First-principles data

[the Bethe-Salpeter equation (on r²SCAN's bands, from G0W0's gap)] Na16PdO7 [Fm-3m], gap: G0W0: computed photon energy of the first bright exciton (counted from G0W0's gap) = 2.33 eV
[the Bethe-Salpeter equation (on r²SCAN's bands, from G0W0's gap)] CsGeVO4 [P3m1], gap: G0W0: computed photon energy of the first bright exciton (counted from G0W0's gap) = 3.75 eV
[the Bethe-Salpeter equation (on r²SCAN's bands, from G0W0's gap)] KBCl4 [Pnma], gap: G0W0: computed photon energy of the first bright exciton (counted from G0W0's gap) = 8.13 eV
[the Bethe-Salpeter equation (on r²SCAN's bands, from G0W0's gap)] TiGe2SiO8 [C2], gap: G0W0: computed photon energy of the first bright exciton (counted from G0W0's gap) = 5.82 eV
[the Bethe-Salpeter equation (on r²SCAN's bands, from G0W0's gap)] GaAsO4 [P-43n], gap: G0W0: computed photon energy of the first bright exciton (counted from G0W0's gap) = 6.67 eV
[the Bethe-Salpeter equation (on r²SCAN's bands, from G0W0's gap)] Rb(AsF3)(BF4) [R3], gap: G0W0: computed photon energy of the first bright exciton (counted from G0W0's gap) = 8.16 eV
[the Bethe-Salpeter equation (on r²SCAN's bands, from G0W0's gap)] K2Ge(OH)6 [R-3]: computed photon energy of the first bright exciton (counted from G0W0's gap) = 7.03 eV
[the Bethe-Salpeter equation (on r²SCAN's bands, from G0W0's gap)] Sr(OH)F [Pmn2_1]: computed photon energy of the first bright exciton (counted from G0W0's gap) = 6.80 eV